Q: What does r²SCAN+rVV10//rev-vdW-DF2 give for the reaction CN* → C* + N* on Ru/Si-terminated CsCl-type RuSi(110) precovered with 14.4 Si per nm² (0.97 nm² cell) (remark: the same calculation in rev-vdW-DF2 missed its lab check on clean surfaces' barriers; the surface itself rearranges; an adsorbed state may be short-lived; only an estimate, as no saddle converged)?
A: The activation energy (E<sub>a</sub>) relative to the adsorbed reactant state is 1.20 eV.

Q: What does optB88-vdW//rev-vdW-DF2 give for the reaction SiH3CH3* → CH3* + SiH3* on Ni/Si-terminated NiSi(111) precovered with 6.9 Cl per nm² (1.16 nm² cell) (remark: the same calculation in rev-vdW-DF2 missed its lab check on clean surfaces' barriers; the barrier may be too high, as the path starts above the reactants' lowest state; the saddle has no imaginary mode on a rigid slab; the layer rearranges into a higher form than its reference, and a lower one may exist)?
A: The activation energy (E<sub>a</sub>) relative to the adsorbed reactant state is 2.13 eV and the E<sub>TS</sub> relative to the gas-phase reactant is 1.68 eV.

Q: What does RPBE//rev-vdW-DF2 give for dissociation of adsorbed Rh(acac)(CO)<sub>2</sub> into Rh(CO)<sub>2</sub>* and acac* on rhodium(111) bearing a CH<sub>3</sub> precoverage of 6.4 nm⁻² (1.57 nm² cell, acac: acetylacetonate) (remark: DFT didn't follow the whole path)?
A: The activation energy (E<sub>a</sub>) relative to the adsorbed reactant state is 4.16 eV and the transition-state energy relative to that on the clean surface, both referenced to the gas phase is 3.69 eV.

Task: estimate the optB88-vdW//rev-vdW-DF2 result for the reaction Al(CH3CH(CH2)CH3)(Me-amd)* → Al(Me-amd)* + CH3CH(CH2)CH3* on Al/Cu-terminated η2-CuAl(001) (axes b < c < a) (Me-amd: N,N'-dimethylacetamidinate) (remark: the same calculation in rev-vdW-DF2 missed its lab check; a much lower path may exist).
Answer: activation energy (E<sub>a</sub>) relative to the adsorbed reactant state 1.72 eV

Q: What does rev-vdW-DF2 give for OCHCH<sub>2</sub>CO(ads) → CHCH<sub>2</sub>CO(ads) + O(ads) on the Ir(100) surface (remark: this method missed its lab check)?
A: The activation energy (E<sub>a</sub>) relative to the adsorbed reactant state is 0.62 eV.

Task: estimate the RPBE//rev-vdW-DF2 result for the cleavage reaction N<sub>2</sub>H<sub>4</sub>(a) → 2 NH<sub>2</sub>(a) on the NH-covered Mo(321) facet (12.6 NH per square nanometre) (cell cross-section 1.11 nm^2) (remark: the barrier may be too high, as the path starts above the reactants' lowest state).
Answer: activation energy (E<sub>a</sub>) relative to the adsorbed reactant state 0.58 eV, reverse activation barrier from the separately adsorbed products 4.42 eV and transition-state energy relative to that on the clean surface, both referenced to the gas phase 1.34 eV

Task: estimate the rev-vdW-DF2 result for CH<sub>2</sub>CHCH(ads) → CHCHCH(ads) + H(ads) on the Pt(111) surface (remark: this method missed its lab check).
Answer: activation energy (E<sub>a</sub>) relative to the adsorbed reactant state 0.80 eV

Q: What does rev-vdW-DF2 give for the reaction CH3CH(CH2)CH3* → CH3C(CH2)CH3* + H* on Al-terminated θ-CuAl2(001) precovered with 2.7 (Cp) per nm² (cell cross-section 1.83 nm^2) (remark: this method missed its lab check on clean surfaces' barriers; the layer rearranges into a higher form than its reference, and a lower one may exist)?
A: The activation energy (E<sub>a</sub>) relative to the adsorbed reactant state is 1.21 eV and the reverse activation barrier from the separately adsorbed products is 1.28 eV.

Q: What does RPBE//rev-vdW-DF2 give for AlH<sub>2</sub>Cl(ads) → AlH<sub>2</sub>(ads) + Cl(ads) on Al-terminated Ni<sub>2</sub>Al<sub>3</sub>(10-11)?
A: The activation energy (E<sub>a</sub>) relative to the adsorbed reactant state is 0.22 eV and the E<sub>TS</sub> relative to the gas-phase reactant is -1.59 eV.

Task: estimate the RPBE//rev-vdW-DF2 result for SiH<sub>2</sub>I<sub>2</sub>* scission to SiHI<sub>2</sub>* + H* on Si-terminated RhSi (011) (MnP structure type, axis convention b < a < c) precovered by 10.1 F nm⁻² (cell cross-section 1.58 nm^2) (remark: the surface itself rearranges; the layer rearranges into a lower form than its reference; the layer has a lower arrangement that the search missed; the barrier may be too high, as the path starts above the reactants' lowest state; counts from the reactant's rearranged layer; the top may be too high, as its layer is in a higher form than the reactant's; may include a further rebuilding of the surface).
Answer: activation energy (E<sub>a</sub>) relative to the adsorbed reactant state 2.60 eV

Q: What does RPBE//rev-vdW-DF2 give for the reaction Ti(CH3CH(CH3)O)2* → Ti(CH3CH(CH3)O)* + CH3CH(CH3)O* on Si/Ti-terminated Ti5Si3(0001) (remark: the program warned about an electronic state; the saddle has no imaginary mode on a rigid slab)?
A: The activation energy (E<sub>a</sub>) relative to the adsorbed reactant state is 0.78 eV.

Task: estimate the r²SCAN+rVV10//rev-vdW-DF2 result for the reaction AlH(CH3)2* → Al(CH3)2* + H* on Al-terminated γ-TiAl(110) precovered with 17.5 Al per nm² (cell cross-section 1.37 nm^2) (remark: the same calculation in rev-vdW-DF2 missed its lab check on clean surfaces' barriers; an adsorbed state may be short-lived; the slab's lower magnetic state isn't used).
Answer: activation energy (E<sub>a</sub>) relative to the adsorbed reactant state 0.59 eV and reverse activation barrier from the separately adsorbed products 0.24 eV

Task: estimate the rev-vdW-DF2 result for the reaction Al(C2H5)3* → Al(C2H5)2* + C2H5* on Al/Sc-terminated Al3Sc(111) precovered with 2.5 (MeCp) per nm² (cell cross-section 2.03 nm^2) (remark: this method missed its lab check on clean surfaces' barriers; the surface itself rearranges; the layer rearranges into a higher form than its reference, and a lower one may exist; may include a further rebuilding of the surface).
Answer: activation energy (E<sub>a</sub>) relative to the adsorbed reactant state 1.07 eV

Task: estimate the rev-vdW-DF2 result for the reaction SiFN(CH3)2* → SiN(CH3)2* + F* on Si-terminated HfSi(210) (axes b < c < a) (remark: this method missed its lab check).
Answer: activation energy (E<sub>a</sub>) relative to the adsorbed reactant state 0.55 eV

Q: What does r²SCAN+rVV10//rev-vdW-DF2 give for the elementary step SiBrN(CH<sub>3</sub>)<sub>2</sub>* → N(CH<sub>3</sub>)<sub>2</sub>* + SiBr* over silicon-terminated ZrSi<sub>2</sub>(021) indexed with c < a < b (remark: the same calculation in rev-vdW-DF2 missed its lab check)?
A: The activation energy (E<sub>a</sub>) relative to the adsorbed reactant state is 0.52 eV.

Q: What does RPBE//rev-vdW-DF2 give for the reaction SiH3N(CH3)2* → SiH2N(CH3)2* + H* on Si-terminated NiSi2(111) precovered with 8.7 Cl per nm² (1.15 nm² cell) (remark: the surface itself rearranges; the layer rearranges into a higher form than its reference, and a lower one may exist; the reactant is unbound in this method, so this means little)?
A: The activation energy (E<sub>a</sub>) relative to the adsorbed reactant state is 2.31 eV.

Task: estimate the r²SCAN+rVV10//rev-vdW-DF2 result for the Al(CH<sub>3</sub>)<sub>2</sub>Cl* → Al(CH<sub>3</sub>)<sub>2</sub>* + Cl* step on RuAl(100) with Al termination and 2.5 EtCp per nm² preadsorbed (cell cross-section 1.61 nm^2) (remark: the same calculation in rev-vdW-DF2 missed its lab check on clean surfaces' barriers; the saddle has no imaginary mode on a rigid slab; the layer rearranges into a higher form than its reference, and a lower one may exist; the search may have missed a lower arrangement of the layer).
Answer: activation energy (E<sub>a</sub>) relative to the adsorbed reactant state 0.75 eV

Task: estimate the optB88-vdW//rev-vdW-DF2 result for the reaction CCCC* → 2 C2* on Sc/Si-terminated ScSi(010) (axes c < a < b) (remark: the same calculation in rev-vdW-DF2 missed its lab check).
Answer: activation energy (E<sub>a</sub>) relative to the adsorbed reactant state 0.87 eV

Task: estimate the RPBE//rev-vdW-DF2 result for the reaction Ru(CH2CHCHCH2)(PhEt)* → Ru(cyclo[C(CHCH3)CHCHCHCHCH])(CH2CHCHCH2)* + H* on Ru(0001) precovered with 10.1 H per nm² (1.59 nm² cell, PhEt: ethylbenzene) (remark: an adsorbate's ring lies on the surface, and has nearly left its metal; the search may have missed a lower arrangement of the layer).
Answer: activation energy (E<sub>a</sub>) relative to the adsorbed reactant state 0.73 eV

Q: What does optB88-vdW//rev-vdW-DF2 give for the reaction Co(tmeda)* → Co(CH3N(CH2)CH2CH2N(CH3)CH3)* + H* on Al/Co-terminated CoAl(110) precovered with 5.5 AlCl per nm² (0.91 nm² cell, tmeda: tetramethylethylenediamine) (remark: the same calculation in rev-vdW-DF2 missed its lab check on clean surfaces' barriers; an adsorbed state may be short-lived)?
A: The activation energy (E<sub>a</sub>) relative to the adsorbed reactant state is 1.06 eV and the reverse activation barrier from the separately adsorbed products is 0.84 eV.

Q: What does r²SCAN+rVV10//rev-vdW-DF2 give for the SiHCl<sub>2</sub>–H bond-breaking step SiH<sub>2</sub>Cl<sub>2</sub>* → SiHCl<sub>2</sub>* + H* on Si-terminated CoSi<sub>2</sub>(111) with 3.6 CO nm⁻² preadsorbed (cell cross-section 1.12 nm^2) (remark: the same calculation in rev-vdW-DF2 missed its lab check on clean surfaces' barriers)?
A: The activation energy (E<sub>a</sub>) relative to the adsorbed reactant state is 0.74 eV, the reverse activation barrier from the separately adsorbed products is 1.32 eV and the E<sub>TS</sub> relative to the gas-phase reactant is 0.28 eV.

Q: What does optB88-vdW//rev-vdW-DF2 give for the reaction Ti(N(CH3)2)3(Cp)* → Ti(CH3NCH2)(N(CH3)2)2(Cp)* + H* on Si/Ti-terminated C54-TiSi2(131) (axes a < b < c) (remark: the same calculation in rev-vdW-DF2 missed its lab check; an adsorbate's ring lies on the surface, and has nearly left its metal; the barrier may be too low, as DFT didn't follow the whole path)?
A: The activation energy (E<sub>a</sub>) relative to the adsorbed reactant state is 1.07 eV.

Q: What does rev-vdW-DF2 give for the reaction Zr(MeCp)(CH3)* → Zr(MeCp)* + CH3* on Al-terminated D023-ZrAl3(110) (remark: this method missed its lab check)?
A: The activation energy (E<sub>a</sub>) relative to the adsorbed reactant state is 0.53 eV.

Task: estimate the optB88-vdW//rev-vdW-DF2 result for the reaction Ni(tmeda)Cl2* → Ni(CH3N(CH2)CH2CH2N(CH3)CH3)Cl2* + H* on Al-terminated NiAl(100) (tmeda: tetramethylethylenediamine) (remark: the same calculation in rev-vdW-DF2 missed its lab check; the program warned about an electronic state; the barrier may be far too high, as the path may not begin at the reactant's lowest pose; it probably has a faster way to split).
Answer: activation energy (E<sub>a</sub>) relative to the adsorbed reactant state 1.56 eV and E<sub>TS</sub> relative to the gas-phase reactant -3.76 eV